Computed values

The reaction Hf(NEtMe)4 → HfC12H32N4(H)* (in which the surface's O-H bond parts, with what it took from the surface in brackets; Hf(NEtMe)4 = tetrakis(ethylmethylamido)hafnium) at a full inhibitor layer of butanethiol (bound by BuSH + OH* → C4H9S* + H2O; 3.3 per nm²) on amorphous HfO2 with 6.7 OH per nm² (1.19 nm² cell, gas at 10 Pa) was studied in transition-state theory on ωB97M-V//r2SCAN+rVV10 (remark: not checked against measurements; from a constrained structure, not a true saddle; one patch of a glass that a learned potential made; the top may be a constrained point on the way into the layer; with estimated vibrations), where its Arrhenius activation energy of the surface reaction starting from the adsorbed state at 250 °C equals 0.26 eV, its log k (base 10, k in s⁻¹) for the surface reaction from the adsorbed state at 250 °C equals 6.9, its log10 of the rate constant of the reverse reaction in s⁻¹ at 250 °C equals 1.4 and its base-10 logarithm of the per-site forward rate in s⁻¹ at 250 °C, assuming no reverse reaction equals -1.1.
C substituting for Si at the coincidence interface of tetragonal WSi2(110) with Si-terminated 3C-SiC(111) (solute coverage 1 atom per 0.71 nm², 4:9 coincidence cell, 0.2° rotation, SiC strained -1.7% and -2.5%) was studied in r²SCAN (remark: not checked against measurements; an idealized interface, with no sites tried inside the SiC; a lower, rearranged form isn't counted; may not be fully relaxed; includes a transfer of charge that parted faces wouldn't have), where its FS segregation energy on the SiC side of the fracture with respect to substitutional solute in bulk WSi2 (negative favors segregation) equals -1.65 eV.